formula	symmetry	case	method	remark	result
Rh8Pd	No. 139	-	DFT-PBEsol	without LO-TO splitting	ω_max(Γ) 234 1/cm
FeAl2	No. 227	neutral Al-on-Fe antisite defect, 24-atom cell, Al-rich growth conditions	DFT (LDA)	doubtful: it includes the strain energy of another functional's geometry	formation energy 0.00 eV
Nb2Mo2C3	No. 12	Sc incorporated on the Nb sublattice, 1/8 substitution	MS-B86bl	doubtful: it includes the strain energy of another functional's geometry	substitution energy E_sub -0.75 eV
SnAu	-	thin (110)-oriented layer, thickness ≈ 15 Å, Al substituted for the outermost Sn	HLE17	-	electronic DOS in a window of about ±0.2 eV centered on the Fermi energy 0.445 states/eV per atom
MgCo6SbAs3	No. 187	neutral Co vacancy (4-fold site), 33-atom supercell	DFT-r2SCAN	-	electronic DOS in a window of about ±0.4 eV centered on the Fermi energy 0.534 states/eV per atom; spin polarization P close to the Fermi level -3.73 %; total magnetic moment per cell 12.29 μB; maximum local spin moment 1.251 μB
V8Co3Pd9	No. 8	-	DFT-PBEsol	doubtful	crystal density 9.680 g cm⁻³; mean nearest-neighbor separation 2.520 Å; lattice parameter a 9.241 Å; lattice parameter b 8.539 Å; lattice constant c 7.091 Å; lattice angle β of the conventional cell 109.0 degrees
KAg3ZrS4	No. 215	-	DFT-PBEsol	-	bulk modulus 39 GPa
KYRuH6	No. 216	Rb incorporated on the K sublattice, 1/8 substitution	DFT-HSE06	doubtful: it includes the strain energy of another functional's geometry	substitution energy E_sub 0.92 eV
PbHf3O7	P21/m	-	AM05	doubtful: it includes the strain energy of another functional's geometry	enthalpy of formation -3.11 eV/atom
MnFe5PdNi3	No. 99	Mo incorporated on the Fe sublattice (site 2 of 5), 20% Mo substitution	DFT-PBEsol	doubtful	electronic DOS in a window of about ±0.4 eV centered on the Fermi energy 0.950 states/eV per atom; spin polarization P close to the Fermi level -15.33 %; total magnetic moment per cell 9.36 μB; maximum local spin moment 2.712 μB
Li2AgTlCl6	No. 146	Ge incorporated on the Tl sublattice, 1/4 substitution	DFT-HSE06	-	lattice parameter a 6.560 Å; lattice constant c 18.01 Å; mean distance between the dopant and its 6 nearest neighbours 2.478 Å; volume change per atom -1.159 %
Na2LaReN4	No. 5	-	DFT-PBEsol	-	lattice parameter a 7.605 Å; lattice parameter b 9.648 Å; lattice constant c 5.378 Å; crystal density 5.083 g cm⁻³; mean nearest-neighbor separation 2.054 Å; average nearest-neighbor distance around Re (CN = 4) 1.832 Å
Sr2ZnP2	No. 72	-	DFT-HSE06	-	enthalpy of formation -1.03 eV/atom
Tl4InI5	-	thin (010)-oriented layer, thickness ≈ 10 Å, Au substituted for the outermost In	HISS	-	ionisation energy 5.62 eV
Hf2Ta3	-	thin (001)-oriented layer, approximately 9 Å thick, {433} in cubic notation, with titanium replacing the outermost hafnium	DFT-HSE06	-	WF 3.63 eV
InGa2Al3As6	R3	Si substituting for As (site 2 of 4), 1 in 24	DFT (LDA)	-	substitution energy E_sub 1.88 eV